| compound | system | functional | remark | result |
|---|---|---|---|---|
| (101)-oriented α-cristobalite SiO$_2$ with a single-silanol surface concentration of 4.9 × 10¹⁴ cm⁻² | surface O atom (bonded to H and Si, and to Al of the adsorbate; level with the adsorbate-free surface's top heavy atom) beside intact adsorbed AlMe, adsorbed at an areal density of 0.61/nm² | r²SCAN ΔSCF on r²SCAN+rVV10 geometries | its lab check passed, but had no case like this | BE(O 1s) relative to E$_{vac}$ of the surface prior to adsorption (single-line experimental calibration) 539.05 eV; ΔBE(O 1s) vs. the substrate peak 1.08 eV; initial-state part of BE(O 1s) − BE(substrate O 1s) 0.92 eV; core-hole screening contribution to the O 1s BE shift relative to the substrate signal 0.16 eV |
| aminated monoclinic HfO2(001), with 3.8 bridging NH2 and 3.8 bridging OH per nm² | O atom (in C5H7O2; bonded to C, and to Hf of the surface) of reacted acetylacetone (enol) (split into C5H7O2 (on Hf) and H (on N)), coverage 0.95 per nm² | PBEsol ΔSCF on r²SCAN+rVV10 geometries | its lab check passed, but had no case like this; the surface is metastable, as it has a lower form; other products may be lower | BE(O 1s) relative to E$_{vac}$ of the surface prior to adsorption (single-line experimental calibration) 536.54 eV; ΔBE(O 1s) vs. the substrate peak 1.73 eV |
| bare α-Al2O3(0001) | surface O atom (bonded to 2 Al, and to Si of the adsorbate; 0.5 Å above the adsorbate-free surface's top heavy atom) beside reacted SiMe2(NMe2)2 (split into C4H12NSi (on Al and O) and C2H6N (on Al)), coverage 0.73 per nm² | HSE06 ΔSCF on r²SCAN+rVV10 geometries | its lab check passed, but had no case like this; other products may be lower | BE(O 1s) relative to E$_{vac}$ of the surface prior to adsorption (single-line experimental calibration) 536.43 eV; ΔBE(O 1s) vs. the substrate peak 1.20 eV |